DFT results

Formula & System & Method & Remark & Result \\
\hline
amorphous SiO$_{2}$ with 4.1×10¹⁴ OH/cm² & reaction O-H* + MoCl5 → O-MoCl4* + HCl at a full inhibitor layer of CF3COOH (bound by CF3COOH + OH* → C2O2F3* + H2O; 3.4 per nm²), 1.45 nm² surface unit cell & rev-vdW-DF2//r²SCAN+rVV10 & not checked against measurements; a higher saddle may lie on the way; one patch of a glass that a learned potential made; the slab has a lower form & transition-state energy (relative to the separated reactants) 1.99 eV; activation barrier (from the adsorbed state) 2.47 eV; shift of the transition-state energy by the inhibitor (inhibited less uninhibited surface, each at its best site) 2.30 eV \\
W(110) (clean surface) & reaction HfCp(NMe2)3 → Hf(C5H5)(NMe2)2* + NMe2* (HfCp(NMe2)3 = (cyclopentadienyl)tris(dimethylamido)hafnium) at a full inhibitor layer of methanesulfonic acid (bound by MeSO3H → CH3SO3* + ½ H2; 6.1 per nm²), 1.48 nm² surface unit cell & r²SCAN+rVV10 & not checked against measurements; a surface atom is drawn up, over an unknown barrier; from a constrained structure, not a true saddle; its electronic state is in doubt & transition-state energy (relative to the separated reactants) 7.24 eV; activation barrier (from the adsorbed state) 8.08 eV; shift of the transition-state energy by the inhibitor (inhibited less uninhibited surface, each at its best site) 10.20 eV \\
amorphous Si3N4 with 4.3 NH2 and 4.3 NH per nm² & reaction [C5H8O2]H* + RuO4 → [C5H8O2]ORuO2(OH)* at a full inhibitor layer of pivalic acid (bound by tBuCOOH + NH2* → C5H9O2* + NH3; 3.4 per nm²), less one molecule per cell,, 1.16 nm² cell & rev-vdW-DF2//r²SCAN+rVV10 & not checked against measurements; an unconfirmed saddle; its edge-sharing tetrahedra may be unusually reactive; one patch of a glass that a learned potential made; the slab has a lower form & transition-state energy (relative to the separated reactants) 0.66 eV; activation barrier (from the adsorbed state) 1.25 eV \\
Ru(0001) (clean surface) & reaction MoCl5 → MoCl4* + Cl* at a full inhibitor layer of trimethoxy(propyl)silane (bound by Si(nPr)(OMe)3 → SiC6H15O3* + ½ H2; 1.9 per nm²), 1.57 nm² surface unit cell & optB88-vdW//r²SCAN+rVV10 & not checked against measurements; an unconfirmed saddle; the inhibitors move aside, over an unknown barrier & transition-state energy (relative to the separated reactants) -3.69 eV; shift of the transition-state energy by the inhibitor (inhibited less uninhibited surface, each at its best site) 1.26 eV \\